SG4 run on Ir1 Mg1 Tl1 Zr1 (space group F-43m) (remark: doubtful) finished: static permittivity = 37.8
DFT-PBEsol run on H4 K1 Mg1 Rb1 (space group I4mm), under an applied pressure of 10 GPa finished: static permittivity = 6.3
DFT-PBEsol run on CaAlGeH (space group P3m1) finished: static permittivity = 23.4
DFT-PBEsol run on InAl2N3 (space group I-4m2), +0.5% biaxial strain in the (001) plane finished: static permittivity = 10.2
DFT-r2SCAN run on Ba3As2P4N8O6 (space group P-1), -1.2% uniaxial strain along [001] finished: static permittivity = 11.2
DFT-r2SCAN run on Ca1 F4 Sr1 (space group I4_1/amd) finished: static permittivity = 7.2
DFT-r2SCAN run on B4 MgSe finished: static permittivity = 6.7
DFT-PBEsol run on Ga1 I5 Rb4 (space group I4) finished: static permittivity = 8.6
DFT-r2SCAN run on As1 B2 P1 (space group P-4m2), 1:1 superlattice finished: static permittivity = 9.2
r2SCAN+D4 run on Cd1 F2 (space group P4_2/mnm) finished: static permittivity = 7.3; vs experiment: Cd1 F2 (Fm-3m): static permittivity = 8.33 (300 K, at 0.1-10 MHz)
r2SCAN+D4 run on In2 Se4 Zn1 (space group P-42m) finished: static permittivity = 10.5
DFT-PBEsol run on Ca3MgF8 (space group Immm) finished: static permittivity = 6.8